formula, space group, system, functional, remark, result
Hf3Ta2Ge3, P63/mcm, "neutral Ne interstitial, 32-atom cell, from the pure elements", PET-MAD-S 1.6 (machine-learned potential), -, ΔE_f 4.12 eV
ZrRuFeSn, F-43m, "(110) surface, 6.7 Å film", MACE-MPA-0 (machine-learned potential), -, surface energy γ 1.56 J/m2
Mg4ScZn5, P4/mmm, "(101) surface, 12.8 Å film", r2SCAN, -, mean distance to the closest neighbouring atom 2.794 Å; separation of the film's two opposite outermost atomic planes 11.92 Å; closest atom–atom distance 2.716 Å
Ca₂MgCu₃Sn₄, C222, "Li_Cu (8-fold site), 1 in 9", AM05, -, mean density of states in a window of roughly ±0.4 eV centred on E_F 0.376 states/eV per atom
Ge₂Si₁₃C, Cm, "Sn_Si (site 13 of 13), 1 in 39", sX-LDA, -, computed energy gap between occupied and unoccupied states 0.061 eV
Ti₆Co₇Al₁₆, Fm-3m, "Mo_Ti, 1 in 6", HSE06, -, mean density of states in a window of roughly ±0.4 eV centred on E_F 0.370 states/eV per atom
Ir₄Ni, R-3m, "Ag_Ni, 1 in 7", HISS, -, mean density of states in a window of roughly ±0.4 eV centred on E_F 0.630 states/eV per atom
BaCaY4O8, F-43m, -, PBEsol, -, V/N 16.4 Å3/atom
Y2IrPd3Ga4, P-4m2, "Zn substituting for Ga (site 2 of 3), 1 in 12", r2SCAN, -, mean density of states in a window of roughly ±0.4 eV centred on E_F 0.514 states/eV per atom
HfTiIr₄Zn₂, P4/mmm, "V_Hf×, 32-atom cell", r2SCAN, -, average outward breathing displacement of the defect's nearest neighbours -0.063 Å; maximum change in position of a host atom 0.063 Å
Nb₂CuC MAX phase, -, "V_Nb×, 32-atom cell, from the pure elements", optB86b-vdW, doubtful: it includes the strain energy of another functional's geometry, ΔE_f 3.51 eV
Zr₂WMoC₄, P2/m, "W_Mo×, 32-atom cell, from the pure elements", PET-OMat-S (machine-learned potential), -, ΔE_f 0.08 eV